Within vdW-DF2, tetragonal InIr3V2 (#123) is found to have a lowest q = 0 optical phonon frequency ν_opt (minus sign if imaginary) of 45.30 cm^-1.

tetragonal I3InLi2 (#115) (under 4 GPa pressure) was studied in DFT (r2SCAN), where its lowest q = 0 optical phonon frequency ν_opt (minus sign if imaginary) equals 22.06 cm^-1, its one-third of the trace of the high-frequency dielectric tensor equals 4.773, its n_avg (long-wavelength limit, mean over directions) equals 2.185 and its n_e − n_o equals -0.134.